DFT results

triclinic Ga3 Mo1 N20 O56 (space group #1); r2SCAN+rVV10; formation energy: -0.46 eV atom⁻¹
tetragonal As1 Sc1 Te1 (space group #129); r2SCAN+rVV10; mean atomic volume: 22.0 Å3/atom
triclinic palladium indium vanadium oxide (PdIn₁₂V₃O₂₈) (space group #1); DFT-r2SCAN; modulus of elasticity in shear: 65 GPa; Young's modulus of elasticity: 169 GPa
orthorhombic lutetium nickel germanide (LuNiGe₂) (space group #71), (105) face; DFT-r2SCAN (remark: on (105), next to Lu and Ni); r2SCAN dissociative adsorption energy of H₂S (adjacent fragments): -1.32 eV
orthorhombic C4 O4 Ru1 (space group #72), (010) face; r2SCAN+rVV10; surface energy γ: 0.08 J/m^2
hexagonal scandium indium nitride (Sc₂InN) (space group #194), (202̄3) face; DFT-PBEsol; surface energy γ: 1.47 J/m^2
orthorhombic S1 Si3 Th4 (space group #65); DFT-r2SCAN; mean atomic volume: 26.8 Å3/atom
tetragonal cesium uranium oxide (Cs₂UO₄) (space group #139); r2SCAN+rVV10; modulus of elasticity in shear: 26 GPa; Young's modulus of elasticity: 67 GPa
trigonal platinum arsenide (PtAs) (space group #164); DFT-r2SCAN; computed electronic band gap: 0.00 eV
Zr4InGe7 (space group Pmm2); DFT-r2SCAN; mean atomic volume: 19.0 Å3/atom
tetragonal Bi2 O1 Se2 (space group #129), (001) face; r2SCAN+rVV10; surface energy γ: 0.28 J/m^2
triclinic zinc gallium vanadium oxide (Zn₂GaV₃O₁₁) (space group #2); DFT-r2SCAN; total magnetic moment per atom: 0.00 Bohr magnetons per atom
trigonal Al2 O7 Rb2 Sb2 (space group #164); DFT-r2SCAN; electron polaron level below the CBM: 1.23 eV; stabilization energy due to electron self-trapping: 0.30 eV
trigonal C1 Hf6 N2 (space group #162), neutral carbon vacancy; DFT-r2SCAN; total magnetic moment change ΔM upon vacancy formation: 0.00 μ_B
PtZnGa (space group Pnma); DFT-r2SCAN; bulk modulus B0: 138 GPa
monoclinic O9 S2 W1 (space group #14); DFT-HSE06; computed electronic band gap: 3.67 eV